Computed values

Heusler ZrCu2Al (space group Fm-3m) | SevenNet-l3i5 (machine-learned potential) | formation energy per atom -0.4 eV/atom
ZrPd2Si2 (space group I4/mmm, No. 139) | DFT-LDA | formation energy per atom -0.9 eV/atom